| Formula | Symmetry | Functional | Elastic constant C<sub>11</sub> [GPa] | Elastic constant C<sub>12</sub> [GPa] | Elastic constant C<sub>13</sub> [GPa] | Elastic constant C<sub>33</sub> [GPa] | Elastic constant C<sub>44</sub> [GPa] |
|---|---|---|---|---|---|---|---|
| 4Hb-TaSe2 | P63/mmc | r2SCAN+rVV10 | 161 | 43.2 | 11.8 | 43.9 | 14.1 |